| Crystal | Symmetry | Case | Method | Remark | Result |
|---|---|---|---|---|---|
| TaTi2SnSe8 | P2/m | at 1 GPa | r²SCAN+D3(BJ) | doubtful | density of electronic states g(E) within roughly 0.4 eV on either side of the Fermi level 0.291 states/eV per atom |
| Hf4Ni7Ge6 | Im-3m | - | DFT (LDA) | - | density of electronic states g(E) within roughly 0.4 eV on either side of the Fermi level 0.737 states/eV per atom |
| Sr3Hf2TaO9 | P-3m1 | - | DFT-PBEsol | - | density of electronic states g(E) within roughly 0.4 eV on either side of the Fermi level 0.175 states/eV per atom |
| WHf3S4Te4 | P3m1 | - | DFT-PBE | - | density of electronic states g(E) within roughly 0.4 eV on either side of the Fermi level 0.537 states/eV per atom |
| Re2S3Se | P-6m2 | - | optB88-vdW | - | density of electronic states g(E) within roughly 0.4 eV on either side of the Fermi level 0.860 states/eV per atom |
| Ta3NbCo8 | R3m | AFM, alternating (11-20) planes | DFT-PBE | - | density of electronic states g(E) within roughly 0.4 eV on either side of the Fermi level 1.432 states/eV per atom; maximum atom-resolved spin moment 0.010 μ_B |
| GeSi7C7Sn | P3m1 | -1% uniaxial deformation along [0001] | DFT-PBEsol | - | density of electronic states g(E) within roughly 0.4 eV on either side of the Fermi level 0.129 states/eV per atom; total energy per atom referenced to zero strain 1.513 meV/atom; uniaxial stress (+ tensile, − compressive) -3.567 GPa |
| Sn2GePb5 | P3m1 | -1.5% uniaxial deformation along [0001] | DFT-PBEsol | - | density of electronic states g(E) within roughly 0.4 eV on either side of the Fermi level 0.299 states/eV per atom; total energy per atom referenced to zero strain 1.026 meV/atom; uniaxial stress (+ tensile, − compressive) -0.741 GPa |